Q: What does DFT (r2SCAN) give for zinc-blende cadmium telluride [F-43m] (temperature: 300)?
A: The lattice thermal conductivity in its best direction at 300 K by the Boltzmann equation in r2SCAN is 6.04 W/(m K), the mean lattice thermal conductivity with one isotope of each element at 300 K by the Boltzmann equation in r2SCAN is 6.16 W/(m K), the share of the heat-carrying phonons' scattering that is by four-phonon collisions at 300 K by the Boltzmann equation in r2SCAN is 30.6 %, the free path beyond which half of the heat is carried at 300 K by the Boltzmann equation in r2SCAN is 185.0 nm, the lattice thermal conductivity along a at 300 K by the Boltzmann equation in r2SCAN is 6.04 W/(m K) and the lattice thermal conductivity along b at 300 K by the Boltzmann equation in r2SCAN is 6.04 W/(m K).
When CdTe (F-43m) is measured, the thermal conductivity is 0.06 W/(cm K) (300 K).

Task: estimate the HSE06, with r2SCAN's spin-orbit correction result for orthorhombic Ca2 Ce1 O4 [Pbam] (wavelength: 266, thickness: 1200, diameter: 40, bias: 3, gap: HSE06, bands: semilocal, electron mobility: 0.98) (remark: with an input set by hand).
Answer: calculated band gap in the photodiode 4.05 eV

Q: What does r2SCAN+rVV10 give for ZrOTe [P4/nmm]?
A: The lattice thermal conductivity along a at 300 K by the Boltzmann equation in r2SCAN is 13.61 W/(m K), the lattice thermal conductivity along b at 300 K by the Boltzmann equation in r2SCAN is 13.61 W/(m K), the lattice thermal conductivity along c at 300 K by the Boltzmann equation in r2SCAN is 2.09 W/(m K), the free path beyond which half of the heat is carried at 300 K by the Boltzmann equation in r2SCAN is 57.1 nm, the mean lattice thermal conductivity with one isotope of each element at 300 K by the Boltzmann equation in r2SCAN is 9.97 W/(m K) and the share of the heat-carrying phonons' scattering that is by four-phonon collisions at 300 K by the Boltzmann equation in r2SCAN is 3.8 %.

Q: What does DFT (r2SCAN) give for hexagonal B1 Dy1 Fe4 [P6/mmm]?
A: The formation energy is -0.2 eV/atom.